Calculated properties

formula & symmetry & case & theory & remark & result & experiment \\
\hline
hafnium zirconium titanium oxide HfZrTi$_{2}$O$_{8}$ & Cmm2 & +1% uniaxial strain along [100] & DFT-r2SCAN & - & hole mass (harmonic mean over directions) 2.514 m_e; energy relative to the unstrained cell 1.418 meV/atom; uniaxial stress, positive in tension 3.886 GPa & - \\
ScAlBN$_{3}$ & P3m1 & - & DFT-PBE & - & hole mass (harmonic mean over directions) 1.302 m_e & - \\
orthorhombic tridymite (silicon dioxide) & C222$_{1}$ & +1% biaxial strain in the (001) plane & DFT-PBE & doubtful & hole mass (harmonic mean over directions) 2.436 m_e & - \\
potassium lanthanum titanium oxide KLaTi$_{2}$O$_{6}$ & P4/mmm & - & DFT (LDA) & doubtful & hole mass (harmonic mean over directions) 1.110 m_e & - \\
cadmium gallium oxide (CdGa$_{2}$O$_{4}$) & R3m & +3% shear strain between [1-100] and [0001] & DFT-PBE & doubtful & hole mass (harmonic mean over directions) 2.168 m_e & - \\
Ge$_{2}$SbScTe$_{5}$ & P3m1 & +2% uniaxial strain along [1-100] & GLLB-SC & - & hole mass (harmonic mean over directions) 0.141 m_e & - \\
GeBiSbTe4 & R3m & -1.5% biaxial strain in the (0001) plane, other dimensions held & rev-vdW-DF2 & doubtful: the gap is so narrow that the bands may be inverted & hole mass (harmonic mean over directions) 0.326 m_e & - \\
GeSi3 & Cm & +1.5% uniaxial strain along [100] & DFT (LDA) & - & hole mass (harmonic mean over directions) 0.173 m_e & - \\
BiSb$_{3}$S$_{3}$Te$_{3}$ & - & 2D form & DFT-PBE & doubtful & hole mass (harmonic mean over directions) 0.597 m_e & - \\
GeSi$_{3}$O$_{8}$ & C2/m & +2% uniaxial strain along [001] & DFT-r2SCAN & - & hole mass (harmonic mean over directions) 1.294 m_e & - \\
Mg$_{2}$ZnHgSTe$_{3}$ & Pmm2 & -0.5% biaxial strain in the (001) plane & DFT (LDA) & - & hole mass (harmonic mean over directions) 0.514 m_e & - \\
KNaNb2O6 & R3m & +1.2% shear strain between [0001] and [1-100] & DFT-PBEsol & doubtful & hole mass (harmonic mean over directions) 1.571 m_e & - \\
Li$_{2}$TaSbO$_{6}$ & R3 & - & PW91 & doubtful & hole mass (harmonic mean over directions) 2.280 m_e & - \\
AlB$_{3}$N$_{2}$P$_{2}$ & R3m & at 3 GPa & DFT-PBEsol & - & hole mass (harmonic mean over directions) 0.396 m_e & - \\
Sr2GaNbO6 & P4/mmm & - & DFT (LDA) & doubtful & hole mass (harmonic mean over directions) 1.196 m_e & - \\
neodymium oxide bromide (NdOBr) & Cmme & +1.5% uniaxial strain along [100] & DFT-PBEsol & doubtful: the gap is so narrow that the bands may be inverted & hole mass (harmonic mean over directions) 8.393 m_e & - \\
B$_{5}$P$_{3}$As$_{2}$ & R3m & +3% biaxial strain in the (0001) plane & DFT-r2SCAN & - & hole mass (harmonic mean over directions) 0.253 m_e; energy relative to the unstrained cell 26.95 meV/atom; mean in-plane stress, positive in tension 11.14 GPa & - \\
orthorhombic bismuth triselenide & - & - & RPBE & doubtful & hole mass (harmonic mean over directions) 0.752 m_e & Bi2Se3 (R-3m): hole mass = 0.25 m_e (density-of-states, from transport) \\
Mg$_{2}$TiSiO$_{6}$ & R3 & +1.6% biaxial strain in the (10-10) plane & DFT (LDA) & - & hole mass (harmonic mean over directions) 1.676 m_e & - \\
Sn$_{3}$Ge$_{5}$Se$_{7}$Te & Pm & - & TASK & - & hole mass (harmonic mean over directions) 0.369 m_e & - \\
SnGeSi$_{4}$ & P3m1 & - & DFT-PBE & doubtful: the gap is so narrow that the bands may be inverted & hole mass (harmonic mean over directions) 0.149 m_e & - \\
lanthanum scandium oxide La$_{3}$ScO$_{6}$ & P3m1 & - & DFT-r2SCAN & doubtful & hole mass (harmonic mean over directions) 4.307 m_e & - \\
GaAl2P3 & P3m1 & -1.5% biaxial strain in the (11-20) plane & DFT (LDA) & - & hole mass (harmonic mean over directions) 0.283 m_e & - \\
Ce3ZrO8 & C2/c & - & DFT-PBEsol & doubtful & hole mass (harmonic mean over directions) 1.874 m_e & - \\
SnPtS4 & C2/m & -2% biaxial strain in the (100) plane & PBE+D3(BJ) & - & hole mass (harmonic mean over directions) 0.486 m_e; energy relative to the unstrained cell 9.128 meV/atom; mean in-plane stress, positive in tension -3.601 GPa & - \\
MgCdGe$_{2}$P$_{4}$ & I$\bar{4}$ & - & vdW-DF & - & hole mass (harmonic mean over directions) 0.266 m_e & - \\
cadmium zinc sulfide CdZn$_{5}$S$_{6}$ & P3m1 & at 1 GPa & PBEsol+U & - & hole mass (harmonic mean over directions) 0.596 m_e & - \\
CaAg$_{2}$GeO$_{4}$ & I$\bar{4}$2m & +0.8% uniaxial strain along [100] & DFT-PBEsol & doubtful & hole mass (harmonic mean over directions) 2.566 m_e & - \\
titanium tin oxide Ti$_{3}$SnO$_{8}$ & C2/m & +2.4% biaxial strain in the (001) plane, other dimensions held & DFT (LDA) & - & hole mass (harmonic mean over directions) 2.454 m_e; mean in-plane stress, positive in tension 11.94 GPa & - \\
Ga5P2As3 & I-4m2 & - & vdW-DF-C09 & - & hole mass (harmonic mean over directions) 0.101 m_e & - \\
Ga$_{6}$AlP$_{3}$As$_{4}$ & R3m & +1% biaxial strain in the (0001) plane & RPBE & - & hole mass (harmonic mean over directions) 0.193 m_e & - \\
BaSrCaMgSi$_{2}$O$_{8}$ & P3m1 & +3% uniaxial strain along [0001] & DFT-PBE & doubtful & hole mass (harmonic mean over directions) 2.872 m_e & - \\